First-principles data

Within r²SCAN+rVV10, a Co atom (bonded to 3 C and N, and to 3 Cu of the surface) of intact adsorbed Co(CO)3(NO) on pristine copper (111) substrate (surface concentration Γ = 1.14 nm⁻²) is found to have a shortest bond length Co-C of 1.77 Å, a longest bond length Co-C of 1.81 Å, a bond length Co-N of 1.91 Å, a shortest bond length Co-Cu (to the surface) of 2.48 Å, a longest bond length Co-Cu (to the surface) of 2.59 Å and a height above the adsorbate-free surface's top heavy atom of 2.1 Å.